DFT results

Mg3S2Se [Cm]
functional: mBJ
effective mass of electrons: 0.32 m0